Calculated properties

At the LAK on r2SCAN geometries level, bulk ZnO (P63mc) in which silicon occupies 6.25% of the zinc positions (impurity density 2.6×10²¹ cm⁻³) (periodic array of neutral dopants, at the undoped r2SCAN lattice, no spin-orbit coupling) (remark: not checked against measurements) shows a number of conduction electrons per impurity atom of 2.